Calculated properties

HfZrTi₂N₄(112̄0) surface (No. 166), 7.8 Å thick by PBEsol → density of states within about 0.2 eV of the Fermi level 0.517 states/eV per atom